Simulation summary

DD-PBE0 on HSE06 geometries run on ZnO, Cu_Zn–V_O, charge 0, spin 1/2, about Cs symmetry, nucleus: Zn with 3 O at 2.00 to 2.01 Å, 2.99 Å from the atom with the most spin (remark: this charge is never the stable one; the isotropic part lacks core polarization) finished: ⁶⁷Zn isotropic hyperfine interaction A_iso = -2.96 MHz, ⁶⁷Zn dipolar hyperfine coupling T (A∥ = a_iso + 2T) = 0.26 MHz